According to r²SCAN, monoclinic Ni₃Sn₄ in C2/m (Ni3Sn4-type structure, axes b < c < a, β = 105°, in shear on (010) along [001], other stresses relaxed) has a shear modulus (at small strain) of 60 GPa.
At the GGA-PBEsol level, cubic Fe (iron) in Im3̄m (in shear on (112) along [11-1], other stresses relaxed) shows a shear modulus (at small strain) of 90 GPa.
At the r²SCAN level, hexagonal CdS (cadmium sulfide) in P6₃mc (wurtzite structure, in shear on (0001) along [2-1-10], other stresses relaxed) shows a shear modulus (at small strain) of 14.8 GPa.
According to GGA-PBEsol, cubic Ni (nickel) in Fm3̄m (in shear on (110) along [001], other stresses relaxed) has a shear modulus (at small strain) of 151 GPa.
At the r²SCAN level, hexagonal Ti₅Si₃ (pentatitanium trisilicide) in P6₃/mcm (Mn5Si3-type structure, in shear on (01-10) along [2-1-10], other stresses relaxed) shows a shear modulus (at small strain) of 92 GPa.
According to r²SCAN, tetragonal VAl₃ (vanadium trialuminide) in I4/mmm (D022 structure, in shear on (010) along [100], other stresses relaxed) has a shear modulus (at small strain) of 150 GPa.
At the GGA-PBEsol level, hexagonal Co (cobalt) in P6₃/mmc (in shear on (11-22) along [-1-123], other stresses relaxed) shows a shear modulus (at small strain) of 142 GPa.